Computed values

Task: estimate the r2SCAN result for neutral antisite Ge on the Sn sublattice (GeSn) in ordered Sn₀.₁Ge₀.₇Si₀.₂ (Cm) (supercell size: 40 atoms).
Answer: mean outward shift of the defect site's first shell of neighbours -0.124 Å and largest shift of a host atom 0.151 Å

Task: estimate the r2SCAN+D3(BJ) result for neutral antisite Te on the Bi sublattice (TeBi) (site 1 of 3) in Bi₃SbS₂Te₄ (Cm) (supercell size: 30 atoms).
Answer: mean outward shift of the defect site's first shell of neighbours -0.048 Å and largest shift of a host atom 0.238 Å

Task: estimate the PBE result for neutral antisite Si on the Ti sublattice (SiTi) in titanium monosilicide (TiSi) (Cmmm) (supercell size: 32 atoms).
Answer: mean outward shift of the defect site's first shell of neighbours -0.019 Å and largest shift of a host atom 0.218 Å

Q: What does PBE+D3(BJ) give for a neutral Se vacancy (VSe) (3-fold site) in antimony selenide (Sb₂Se₃) (Pnma) (supercell size: 40 atoms)?
A: The mean outward shift of the defect site's first shell of neighbours is -0.226 Å and the largest shift of a host atom is 0.638 Å.

Q: What does PBE give for a neutral O vacancy (site 3 of 4) in BaSrTi2O6 (P4mm) (30-atom cell)?
A: The mean outward shift of the defect site's first shell of neighbours is 0.138 Å and the largest shift of a host atom is 0.188 Å.

Q: What does PBE+D3(BJ) give for a neutral Ga vacancy (VGa) (site 2 of 2) in γ-gallium selenide (28-atom simulation cell, -1.5% equibiaxial strain parallel to (0001))?
A: The mean outward shift of the defect site's first shell of neighbours is -0.370 Å and the largest shift of a host atom is 1.277 Å.

Task: estimate the PBEsol result for neutral antisite Sn on the Cd sublattice (SnCd) in cadmium metastannate (CdSnO₃) (R32) (supercell size: 30 atoms).
Answer: mean outward shift of the defect site's first shell of neighbours -0.135 Å and largest shift of a host atom 0.251 Å

Q: What does PBE give for a neutral Ge vacancy (VGe) (4-fold site) in ordered Ge₂Sn₀.₅Si₀.₅N₄ (R3m) (supercell size: 28 atoms)?
A: The mean outward shift of the defect site's first shell of neighbours is 0.138 Å and the largest shift of a host atom is 0.231 Å.

Task: estimate the r2SCAN result for a neutral Pb vacancy (site 2 of 2) in Pb3Se2Te (Immm) (30-atom cell).
Answer: mean outward shift of the defect site's first shell of neighbours 0.031 Å and largest shift of a host atom 0.180 Å

Q: What does LDA give for a neutral O vacancy (next to 1 Nb and 2 Ti) in TiNbO4 (P-421m) (24-atom cell)?
A: The mean outward shift of the defect site's first shell of neighbours is 0.060 Å and the largest shift of a host atom is 0.250 Å.

Q: What does PBEsol give for a neutral Si vacancy in MnP-type PdSi (Pnma) (32-atom cell)?
A: The mean outward shift of the defect site's first shell of neighbours is -0.001 Å and the largest shift of a host atom is 0.099 Å.

Q: What does PBE+D3(BJ) give for a neutral As vacancy in As2Si3O9 (P63/m) (28-atom cell)?
A: The mean outward shift of the defect site's first shell of neighbours is -0.221 Å and the largest shift of a host atom is 0.314 Å.

Q: What does PBE+D3(BJ) give for a neutral Cl vacancy (1-fold site) in HfCl4 (P-1) (30-atom cell)?
A: The mean outward shift of the defect site's first shell of neighbours is 0.657 Å and the largest shift of a host atom is 0.688 Å.

Task: estimate the PBE result for neutral antisite In on the Zn sublattice (InZn) in ZnIn₂GeO₆ (R-3) (supercell size: 40 atoms).
Answer: mean outward shift of the defect site's first shell of neighbours 0.028 Å and largest shift of a host atom 0.091 Å

Task: estimate the PBEsol result for a neutral K vacancy (VK) in ordered Cs₀.₅K₀.₅Br₀.₅I₀.₅ (Pmm2) (biaxial ε_∥ = +1%, (100) plane in the ordered lattice's basis, cell size 32 atoms).
Answer: mean outward shift of the defect site's first shell of neighbours 0.261 Å and largest shift of a host atom 0.849 Å

Q: What does PBE give for a neutral C vacancy (VC) in TiMoC₂ (R-3m) (supercell size: 28 atoms)?
A: The mean outward shift of the defect site's first shell of neighbours is 0.119 Å and the largest shift of a host atom is 0.128 Å.

Task: estimate the LDA result for a neutral Nb vacancy (VNb) (site 1 of 2) in NbSiC₂ (P3m1) (supercell size: 32 atoms).
Answer: mean outward shift of the defect site's first shell of neighbours 0.093 Å and largest shift of a host atom 0.110 Å

Task: estimate the PBEsol result for a neutral In vacancy (VIn) (site 2 of 2) in In₂AlSb₃ (P3m1) (supercell size: 24 atoms).
Answer: mean outward shift of the defect site's first shell of neighbours -0.428 Å and largest shift of a host atom 0.458 Å

Q: What does PBEsol give for a neutral C vacancy (VC) in TaNb₂CN₂ (Immm) (supercell size: 30 atoms)?
A: The mean outward shift of the defect site's first shell of neighbours is -0.063 Å and the largest shift of a host atom is 0.074 Å.

Task: estimate the PBEsol result for neutral antisite Se on the S sublattice (SeS) in ordered CdS₀.₂₅Se₀.₇₅ (Cm) (supercell size: 32 atoms).
Answer: mean outward shift of the defect site's first shell of neighbours 0.082 Å and largest shift of a host atom 0.111 Å

Q: What does PBE give for a neutral Na vacancy (VNa) in B1 sodium chloride (supercell size: 32 atoms)?
A: The mean outward shift of the defect site's first shell of neighbours is 0.104 Å and the largest shift of a host atom is 0.107 Å.

Q: What does PBEsol give for a neutral Se vacancy (VSe) (site 3 of 3) in ordered CdS₀.₅Se₀.₅ (P3m1) (supercell size: 36 atoms)?
A: The mean outward shift of the defect site's first shell of neighbours is -0.524 Å and the largest shift of a host atom is 0.578 Å.

Task: estimate the PBEsol result for a neutral Si vacancy (VSi) in C11b niobium disilicide (I4/mmm) (supercell size: 27 atoms).
Answer: mean outward shift of the defect site's first shell of neighbours 0.016 Å and largest shift of a host atom 0.118 Å

Q: What does r2SCAN give for neutral antisite Se on the S sublattice (SeS) (site 2 of 2) in ordered ZnS₀.₅Se₀.₅ (R3m) (supercell size: 32 atoms)?
A: The mean outward shift of the defect site's first shell of neighbours is 0.078 Å and the largest shift of a host atom is 0.104 Å.